Formula & Space group & Case & lab value & Theory & Remark & Result \\
\hline
Al$_{2}$PAs & #160 & - & - & PBE+D3 & - & lowest zone-centre optic mode frequency (negative when imaginary) 89.94 cm-1 \\
Ti$_{2}$CSi & #59 & - & - & r2SCAN meta-GGA & - & enthalpy of formation -0.65 eV per atom \\
HfZrBr$_{8}$ & #3 & - & - & PBE+D3(BJ) & - & avg. 1NN shell distance (Br site) 2.647 Å \\
Pb3Zr2TiO9 & Pm & - & - & r2SCAN meta-GGA & doubtful & electron effective mass m* 0.60 m_e \\
Nb2SSe3 & P3m1 & - & - & r²SCAN+rVV10 & - & density of states N(E) averaged over approximately E$_{F}$ ± 0.2 eV 0.872 states/eV per atom \\
K3NaS2O8 & P-3m1 & +1.2% biaxial strain in the (10-10) plane & unstrained K3NaS2O8 (aphthitalite, P-3m1): a = 5.68, c = 7.33 Å; unstrained K3NaS2O8 (glaserite (aphthitalite), P-3m1): density 2.7 g/cm³ & DFT (PBEsol) & - & lattice parameter c 7.381 Å; D$_{calc}$ 2.675 g/cm3; average distance from each atom to its closest neighbor 1.811 Å; shortest Na–neighbor distance in the first coordination shell 2.343 Å; longest Na bond length in the first coordination shell 2.388 Å; ε$_{zz}$ (z normal to the (10$\bar{1}$0) plane) -0.711 % \\
Si5C4Ge & R3m & - & - & DFT (PBEsol) & - & mean atomic volume 12.2 A^3/atom \\
VNbCP & P-6m2 & -2.4% biaxial strain in the (10-10) plane & - & DFT (PBE) & - & density of states N(E) averaged over approximately E$_{F}$ ± 0.2 eV 0.381 states/eV per atom; strain energy 20.07 meV per atom; average of the two in-plane principal stresses (tension taken as positive) -11.18 GPa \\